Calculated properties

Ga2NAs (No. 156) / GGA-PBE / volume: 17 Å³/atom
AlBN2 (P3m1) / GGA-PBEsol / hole mass (harmonic mean over directions): 0.954 m_e
LaIr3Ge2 (No. 191), uniaxially strained by +1.5% along [1-100] / GGA-PBEsol / volume: 18 Å³/atom
CuPt-ordered In2AsSb (No. 160), shear strain of +1.2% between the [1-100] and [11-20] directions / GGA-PBE / energy relative to the unstrained cell: 0.292 meV/atom / shear stress: 0.233 GPa